With LDA, we obtain for Ta9Ir (C2/m) (-1% uniaxial strain along [010]) a N(E) within ~0.2 eV of EF of 0.938 states/eV per atom.

Calculations on PbSn2HgS4 (Cmmm) with HSE06 yield a N(E) within ~0.2 eV of EF of 0.071 states/eV per atom.

Calculations on Mn3Co3Ni2 (Immm) (+3% (100) biaxial strain) with WC yield a N(E) within ~0.2 eV of EF of 1.096 states/eV per atom, a spin polarization ratio near the Fermi energy of 26.49 % and a largest atomic spin magnetic moment of 2.797 Bohr magnetons.

Calculations on Ni5Cu (P-6m2) (+1.5% (0001) biaxial strain) with HSE06 yield a N(E) within ~0.2 eV of EF of 0.303 states/eV per atom, a spin polarization ratio near the Fermi energy of -24.90 % and a largest atomic spin magnetic moment of 1.059 Bohr magnetons.

With r2SCAN+SOC, we obtain for SrWF6 (Fm-3m) a N(E) within ~0.2 eV of EF of 1.337 states/eV per atom.

With SCAN+rVV10, we obtain for Co3Pt2Al3 (R-3m) (cell parameters taken from Co3Pt2Ni3) a N(E) within ~0.2 eV of EF of 0.425 states/eV per atom, a spin polarization ratio near the Fermi energy of -33.05 % and a largest atomic spin magnetic moment of 1.846 Bohr magnetons.

Calculations on Ru2Ta2C3 (C2/m) (on the lattice of Cr2Ta2C3) with HSE03 yield a N(E) within ~0.2 eV of EF of 0.318 states/eV per atom.

With HSE06, we obtain for RuCoCuAl (P4mm) (+4.5% [001]/[110] shear strain) (remark: doubtful: the run may have ended in a false, metastable or unconverged electronic or spin state) a N(E) within ~0.2 eV of EF of 0.343 states/eV per atom, a spin polarization ratio near the Fermi energy of -42.60 % and a largest atomic spin magnetic moment of 1.764 Bohr magnetons.

Calculations on Sc3Cu (Pm-3m) with LAK (remark: doubtful: the average over energy may be far from the value at the Fermi level itself, and can even change the other way) yield a N(E) within ~0.2 eV of EF of 1.256 states/eV per atom.

Calculations on Ta4Ti3 (P6/mmm) with r2SCAN yield a N(E) within ~0.2 eV of EF of 1.572 states/eV per atom.

Calculations on La2Fe2CoPtB4 (C222) with HSE06 yield a N(E) within ~0.2 eV of EF of 0.271 states/eV per atom.

Calculations on Ti3Cr2C2N3 (I4mm) with PBEsol yield a N(E) within ~0.2 eV of EF of 0.512 states/eV per atom, a spin polarization ratio near the Fermi energy of 16.19 % and a largest atomic spin magnetic moment of 2.302 Bohr magnetons.

Calculations on L21 AuAgZn2 with v2-sregTM yield a N(E) within ~0.2 eV of EF of 0.240 states/eV per atom and a ⟨vF⟩ of 14.20 10⁵ m/s.

Calculations on HfTaW2Ge2 (P4mm) (cell parameters taken from HfTaV2Ge2) with LDA yield a N(E) within ~0.2 eV of EF of 0.481 states/eV per atom.

With SCAN+rVV10, we obtain for ScIrCoGe (F-43m) (pressurized to 10 GPa) a N(E) within ~0.2 eV of EF of 0.271 states/eV per atom, a ⟨vF⟩ of 5.406 10⁵ m/s, a spin polarization ratio near the Fermi energy of 82.88 % and a largest atomic spin magnetic moment of 1.312 Bohr magnetons.

With optB88-vdW, we obtain for epsilon1-tricopper germanide (Pmmn) (under uniaxial strain of +1% in the [100] direction) a N(E) within ~0.2 eV of EF of 0.264 states/eV per atom.

With PBEsol, we obtain for Sc4IrCo3 (P4/mmm) (remark: doubtful: the average over energy may be far from the value at the Fermi level itself, and can even change the other way) a N(E) within ~0.2 eV of EF of 0.433 states/eV per atom.

With SOGGA, we obtain for FePt3Cu2 (P4/mmm) a N(E) within ~0.2 eV of EF of 0.553 states/eV per atom, a spin polarization ratio near the Fermi energy of -46.43 % and a largest atomic spin magnetic moment of 3.133 Bohr magnetons.

With SCAN+rVV10, we obtain for CuAl6 (C2/m) (pressurized to 10 GPa) a N(E) within ~0.2 eV of EF of 0.301 states/eV per atom.

With r2SCAN, we obtain for BaRh3Sn2 (P6/mmm) (-2% biaxial strain in the (11-20) plane) (remark: doubtful) a N(E) within ~0.2 eV of EF of 0.300 states/eV per atom and an E_strain of 13.01 meV/atom.

With BEEF-vdW, we obtain for InMnOSe (P4/nmm) a N(E) within ~0.2 eV of EF of 0.582 states/eV per atom, a spin polarization ratio near the Fermi energy of 65.35 % and a largest atomic spin magnetic moment of 3.936 Bohr magnetons.

With BEEF-vdW, we obtain for VSi (P213) a N(E) within ~0.2 eV of EF of 0.514 states/eV per atom.

Calculations on La3Cu2Zn4 (C2/m) (+2.4% shear strain between [100] and [010]) with HISS yield a N(E) within ~0.2 eV of EF of 0.659 states/eV per atom, an E_strain of 0.569 meV/atom and a shearing stress of 0.391 GPa.

With PBEsol, we obtain for CaIr2In2 (I4/mmm) (under uniaxial strain of +2% in the [001] direction) a N(E) within ~0.2 eV of EF of 0.456 states/eV per atom, an E_strain of 2.236 meV/atom and a uniaxial stress (+ tensile, − compressive) of 1.633 GPa.